Computed values

## Sr₀.₃₃₃Ca₂.₆₆₇SiO (Pnma, No. 62), random solid solution
r2SCAN+rVV10 results
remark: The cell didn't keep the structure that is given, since the atoms of one kind of site moved 0.18 Å together, so its values are those of a distorted form
ΔE_mix: 10.0 meV/atom
Ω (regular solution model): 0.169 eV per shared site
calculated density: 2.84 g cm⁻³
volume in excess of the Vegard's law prediction: 0.1 %

## beta-silicon nitride, C replacing Si next to a Si vacancy
HSE06 results
remark: C_Si–v_Si can rearrange into a lower defect; another spin is within 0.1 eV
M_tot (q = 0): 2 μB